{"formula": "As2Se3", "sg": "C2/m, #12", "measured": "As2Se3 (amorphous): density = 4.62 g/cm³ (bulk glass); As2Se3 (phase not stated): cohesive energy = 2.93 eV per atom (heats of formation)", "xc": "r2SCAN+rVV10", "density [g/cm^3]": 5.31, "signed distance to the hull of all other phases (positive above) [meV per atom]": 14, "energy of cohesion [eV atom⁻¹]": 2.97}